* GaAlTe2 in P-6m2: DD-r²SCANH with spin-orbit coupling DD-r2SCANH minimum direct gap minus fundamental gap 0.50 eV
* cubic PbHfO3 in Pm-3m: DD-r²SCANH with spin-orbit coupling DD-r2SCANH minimum direct gap minus fundamental gap 0.00 eV
* boron carbide in Cm: DD-r²SCANH DD-r2SCANH minimum direct gap minus fundamental gap 0.32 eV
* yttrium carbodiimide in R3̄c: DD-r²SCANH with spin-orbit coupling DD-r2SCANH minimum direct gap minus fundamental gap 0.10 eV
* strontium metatantalate in C2/c: DD-r²SCANH with spin-orbit coupling DD-r2SCANH minimum direct gap minus fundamental gap 0.04 eV
* ScInS₃ in Cmc2₁: DD-r²SCANH with spin-orbit coupling DD-r2SCANH minimum direct gap minus fundamental gap 0.09 eV
* CaTi2SnO6 in Amm2: DD-r²SCANH with spin-orbit coupling DD-r2SCANH minimum direct gap minus fundamental gap 0.00 eV
* LiBe₂GaTe₄ in I4̄2m: DD-r²SCANH with spin-orbit coupling DD-r2SCANH minimum direct gap minus fundamental gap 0.87 eV
* Ba₄Nb₂O₉ in P3̄c1: DD-r²SCANH with spin-orbit coupling DD-r2SCANH minimum direct gap minus fundamental gap 0.00 eV
* Mg₃TeSe₂ in Cc: DD-r²SCANH with spin-orbit coupling DD-r2SCANH minimum direct gap minus fundamental gap 0.00 eV
* GaVO4 in I-4: DD-r²SCANH with spin-orbit coupling DD-r2SCANH minimum direct gap minus fundamental gap 0.26 eV
* YAlGeO5 in Pbam: DD-r²SCANH with spin-orbit coupling DD-r2SCANH minimum direct gap minus fundamental gap 0.04 eV
* langasite-type Sr₃Al₃NbSi₂O₁₄: DD-r²SCANH with spin-orbit coupling DD-r2SCANH minimum direct gap minus fundamental gap 0.03 eV
* cristobalite-type BAsO4 in I-4: DD-r²SCANH with spin-orbit coupling DD-r2SCANH minimum direct gap minus fundamental gap 0.41 eV
* Bi₂O₂BrCl in P4/nmm: DD-r²SCANH with spin-orbit coupling DD-r2SCANH minimum direct gap minus fundamental gap 0.32 eV
* Cu₂MgSiS₄ in Pmn2₁: DD-r²SCANH with spin-orbit coupling DD-r2SCANH minimum direct gap minus fundamental gap 0.00 eV
* AgGa(SO₄)₂ in C2/m: DD-r²SCANH with spin-orbit coupling DD-r2SCANH minimum direct gap minus fundamental gap 0.22 eV
* cadmium hypophosphite in C2/c: DD-r²SCANH with spin-orbit coupling DD-r2SCANH minimum direct gap minus fundamental gap 0.08 eV
* Sr₃AlSb₃ in Cmce: DD-r²SCANH with spin-orbit coupling DD-r2SCANH minimum direct gap minus fundamental gap 0.00 eV
* Ag₂S₃ in Fdd2: DD-r²SCANH with spin-orbit coupling DD-r2SCANH minimum direct gap minus fundamental gap 0.06 eV
* scandium sesquisulfide in Fddd: DD-r²SCANH DD-r2SCANH minimum direct gap minus fundamental gap 0.03 eV
* K₂PdO₂ in Immm: DD-r²SCANH with spin-orbit coupling DD-r2SCANH minimum direct gap minus fundamental gap 0.21 eV
* Li2TiN2 in P-3m1: DD-r²SCANH DD-r2SCANH minimum direct gap minus fundamental gap 0.63 eV
* ilmenite-type calcium tin oxide: DD-r²SCANH with spin-orbit coupling DD-r2SCANH minimum direct gap minus fundamental gap 0.27 eV